r²SCAN+rVV10 gives MoO2Cl2 adsorbed on a full inhibitor layer of trimethoxy(propyl)silane (bound by Si(nPr)(OMe)3 → SiC5H13O2* + CH2O* + ½ H2; 2.0 per nm²), less one molecule per cell, on bare (110) face of molybdenum (1.54 nm² supercell) a nearest-neighbour distance from the molecule's O to surface Mo of 2.04 Å, a minimum distance between molybdenum atoms of the molecule and surface molybdenum atoms of 2.45 Å, an elevation of the precursor's Mo above the highest non-hydrogen atom of the undisturbed layer of -3.2 Å and a net Bader charge on the adsorbed molecule of -2.03 e.